First-principles data

PW6B95-D3(BJ)//ωB97X-D3(BJ) predicts that the gas-phase abstraction Rh(EtCp)(cod) + CH3 → Rh(cyclo[C(CHCH3)CHCHCHCH])(cod) + CH4 (cod: 1,5-cyclooctadiene) (remark: the same calculation in ωB97M-V missed its lab check on activation energies) has an activation enthalpy at 298 K (from separated reactants, doublet path) of 27.7 kJ/mol.

r2SCAN-D4//ωB97X-D3(BJ) gives the gas-phase oxidative addition IrCp + NH3 → IrH(NH2)Cp (remark: the same calculation in ωB97M-V missed its lab check on activation energies; strong spin-orbit coupling is left out) an activation enthalpy at 298 K (from separated reactants, triplet path) of -96.1 kJ/mol.

ωB97M-V//ωB97X-D3(BJ) predicts that the gas-phase abstraction Ru(EtCp)(dmpd) + F → Ru(cyclo[C(CHCH3)CHCHCHCH])(dmpd) + HF (dmpd: 2,4-dimethylpentadienyl) (remark: this method missed its lab check on activation energies) has an activation enthalpy at 298 K (from separated reactants, doublet path) of -127.9 kJ/mol.

ωB97M-V//ωB97X-D3(BJ) gives the gas-phase reaction (MeCp)PtMe3 + HBr → Pt(CH3)3Br + MeCpH (MeCpH: 1-methylcyclopentadiene) (remark: this method missed its lab check on activation energies) an activation enthalpy at 298 K (from separated reactants, singlet path) of 76.0 kJ/mol.

r2SCAN-D4//ωB97X-D3(BJ) (ωB97X-V for some structures) predicts that the gas-phase silylation WOF4 + SiHCl3 → WO(SiCl3)F3 + HF (remark: not checked against measurements) has an activation enthalpy at 298 K (from separated reactants, singlet path) of 191.1 kJ/mol.

PW6B95-D3(BJ)//ωB97X-D3(BJ) gives the gas-phase reaction Rh(Me-amd)(CO)2 + Cl → Rh(CH3NC(CH2)NCH3)(CO)2 + HCl (Me-amd: N,N'-dimethylacetamidinate) (remark: the same calculation in ωB97M-V missed its lab check on activation energies; the saddle lies below the separated products) an activation enthalpy at 298 K (from separated reactants, doublet path) of -35.8 kJ/mol.

ωB97M-V//ωB97X-D3(BJ) predicts that the protolytic elimination of CH4 from Ta(CH3)3Cl2 + N2H4 to form Ta(NH2NH)(CH3)2Cl2 in the gas phase (remark: this method missed its lab check on activation energies) has an activation enthalpy at 298 K (from separated reactants, singlet path) of 17.0 kJ/mol.

r2SCAN-D4//ωB97X-D3(BJ) gives the gas-phase ligand exchange Ti(CH3)2Cp2 + SiH3N(CH3)2 → Ti(N(CH3)2)(CH3)Cp2 + SiH3CH3 (remark: not checked against measurements) an activation enthalpy at 298 K (from separated reactants, singlet path) of 155.4 kJ/mol.

CCSD(T)//ωB97X-D3(BJ) gives the protolytic elimination of HCl from Nb(CH3)3Cl2 + HI to form Nb(CH3)3ClI in the gas phase (remark: the same calculation in ωB97M-V missed its lab check on activation energies; its basis overbinds saddles with such heavy atoms, so the barrier is probably too low) an activation enthalpy at 298 K (from separated reactants, singlet path) of 47.1 kJ/mol.

ωB97M-V//ωB97X-D3(BJ) predicts that the gas-phase protolysis TaCl3I2 + HI → TaCl2I3 + HCl (remark: this method missed its lab check on activation energies) has an activation enthalpy at 298 K (from separated reactants, singlet path) of 35.0 kJ/mol.

PBE0-D3(BJ)//ωB97X-D3(BJ) predicts that the protolytic elimination of HF from WF3I3 + HI to form WF2I4 in the gas phase (remark: the same calculation in ωB97M-V missed its lab check on activation energies) has an activation enthalpy at 298 K (from separated reactants, singlet path) of 69.9 kJ/mol.

PW6B95-D3(BJ)//ωB97X-D3(BJ) gives the protolytic elimination of HCl from MoO2Cl2 + CH3CH2OH to form MoO2(CH3CH2O)Cl in the gas phase (remark: the same calculation in ωB97M-V missed its lab check on activation energies) an activation enthalpy at 298 K (from separated reactants, singlet path) of 25.7 kJ/mol.

ωB97M-V//ωB97X-D3(BJ) gives the vapor-phase ligand metathesis of ZrCl4 with GeH4 giving ZrHCl3 and GeH3Cl (remark: not checked against measurements) an activation enthalpy at 298 K (from separated reactants, singlet path) of 139.0 kJ/mol.

PBE0-D3(BJ)//ωB97X-D3(BJ) gives the gas-phase addition MoO2(acac)2 + HI -> MoO(acac)2(OH)I, where acac is acetylacetonate (acac: acetylacetonate) (remark: not checked against measurements) an activation enthalpy at 298 K (from separated reactants, singlet path) of 43.3 kJ/mol.

r2SCAN-D4//ωB97X-D3(BJ) gives the gas-phase abstraction Rh(MeCp)(chd) + CH3 → Rh(cyclo[CH2CHCHCHCHCH])(MeCp) + CH4 (chd: 1,3-cyclohexadiene) (remark: the same calculation in ωB97M-V missed its lab check on activation energies) an activation enthalpy at 298 K (from separated reactants, doublet path) of 11.8 kJ/mol.

r2SCAN-D4//ωB97X-D3(BJ) gives the gas-phase ligand exchange Ti(CH3)2Cp2 + BH3 → TiH(CH3)Cp2 + BH2CH3 (remark: not checked against measurements) an activation enthalpy at 298 K (from separated reactants, singlet path) of -12.2 kJ/mol.